Simulation summary

- MgO, Ga atom occupying a Mg lattice site complexed with a vacancy on the O sublattice, most stable geometry for each charge state: HSE06 hybrid DFT (remark: not checked against measurements) ε(1+/0) − Ev 5.53 eV, d(ET − EV)/dp, +1/0 level 37 meV/GPa, pressure coefficient of the depth of the (+1/0) charge transition level below the conduction band edge 28 meV/GPa
- normal spinel MgAl₂O₄, Zn interstitial: HSE06 hybrid DFT (remark: a lower state may be missing; the host's gap may be too narrow; this method missed its lab check) ε(2+/0) − Ev 6.08 eV, Ec − ε(2+/0) 1.10 eV
- BN (F-43m), Mn on B's site, net spin 2 μB at charge +2 and 1 μB at charge +1: HSE06 hybrid DFT ε(2+/1+) − Ev 0.32 eV, Ec − ε(2+/1+) 5.47 eV
- GaAlSb2 (P-4m2), interstitial N, an ordered alloy: DD-RSH-CAM (remark: a lower state may be missing; spin-orbit coupling matters here, and is left out; this method missed its lab check) acceptor ionization energy (0/1−) 0.58 eV, Ec − ε(0/1−) 0.58 eV